PaHBr2 [P63/mmc] | r²SCAN+rVV10 | Pa atomic magnetic moment μ(Pa): 1.16 μ_B | H atomic magnetic moment μ(H): 0.03 μ_B
FeCo4Ni4 [I4/mmm] | DFT (r2SCAN) | Fe atomic magnetic moment μ(Fe): 2.97 μ_B | Co atomic magnetic moment μ(Co): 1.95 μ_B | Ni atomic magnetic moment μ(Ni): 0.71 μ_B
copper zinc iron oxide CuZnFe₄O₈ [R3m, #160] | r²SCAN+U | Cu atomic magnetic moment μ(Cu): 0.66 μ_B | Zn atomic magnetic moment μ(Zn): 0.03 μ_B
Sc2MoMn [P4mm] | DFT (r2SCAN) | Mo atomic magnetic moment μ(Mo): -0.94 μ_B | Mn atomic magnetic moment μ(Mn): 2.98 μ_B
thallium strontium iron chloride TlSrFeCl₅ [C2/c, #15] | r²SCAN+U+rVV10 | Fe atomic magnetic moment μ(Fe): 3.52 μ_B
Zr₆CN₂ [P3̄1m, #162] | DFT (r2SCAN) | Zr atomic magnetic moment μ(Zr): 0.10 μ_B | C atomic magnetic moment μ(C): 0.03 μ_B
Pt(SO₄)₂ (platinic sulfate) [P2₁/c, #14] | r²SCAN+rVV10 | Pt atomic magnetic moment μ(Pt): 0.21 μ_B
intermetallic CrMnFeGa [F4̄3m, #216] | DFT (r2SCAN) | Cr atomic magnetic moment μ(Cr): -2.96 μ_B | Mn atomic magnetic moment μ(Mn): 3.41 μ_B | Fe atomic magnetic moment μ(Fe): -0.19 μ_B
lithium calcium titanium fluoride LiCaTiF₆ [Cc, #9] | r²SCAN+U | Ti atomic magnetic moment μ(Ti): 0.71 μ_B
Ca2Ni3Rh [R-3m] | DFT (r2SCAN) | Ni atomic magnetic moment μ(Ni): 0.15 μ_B | Rh atomic magnetic moment μ(Rh): 0.05 μ_B
copper osmium chloride Cu₃OsCl₈ [C222, #21] | DFT (r2SCAN) | Os atomic magnetic moment μ(Os): 0.86 μ_B
yttrium neptunium chloride YNpCl₆ [C2, #5] | r²SCAN+rVV10 | Np atomic magnetic moment μ(Np): 3.68 μ_B